We ran r²SCAN on Va_{Ti}^{0} in Ba3NbTi2O9 in P-3m1 (30-atom host supercell) and found that its density of states within about 0.4 eV of the Fermi energy is 0.602 states/eV per atom.
When Y4SbBi3 in P2/c is calculated with GGA-PBEsol (remark: doubtful), the density of states within about 0.4 eV of the Fermi energy is 0.159 states/eV per atom.
When Al substituting for Ge (site 1 of 3) in Sr2PdNi3Ge4 in C222 (1 in 12) is calculated with rev-vdW-DF2, the density of states within about 0.4 eV of the Fermi energy is 0.597 states/eV per atom.
We ran GGA-PBEsol on Sr2Ir2GaSi in P4mm and found that its density of states within about 0.4 eV of the Fermi energy is 0.471 states/eV per atom.
When Ag_{Ni} (site 1 of 4) in FeNi7 in P-6m2 (14.3% Ag doping) is calculated with GGA-PBEsol, the density of states within about 0.4 eV of the Fermi energy is 1.370 states/eV per atom, the spin polarization near the Fermi level is -64.25 %, the net magnetic moment of the simulation cell (spin only) is 6.249 μB and the maximum local spin moment is 2.510 μB.
We ran vdW-DF on Ba substituting for La in La2ScIr4Ga3 in C222 (1 in 6) and found that its density of states within about 0.4 eV of the Fermi energy is 0.546 states/eV per atom.
When Ir substituting for Ru in Ru2CoNi2Al5 in P4/mmm (1 in 8) is calculated with r²SCAN, the density of states within about 0.4 eV of the Fermi energy is 0.390 states/eV per atom, the spin polarization near the Fermi level is 8.00 %, the net magnetic moment of the simulation cell (spin only) is 2.07 μB and the maximum local spin moment is 0.730 μB.
When Va_{Ca}^{0} (next to 12 Au and 4 Sn) in Ca3Au8Sn3 in P-1 (28-atom host supercell) is calculated with GGA-PBEsol, the density of states within about 0.4 eV of the Fermi energy is 0.384 states/eV per atom.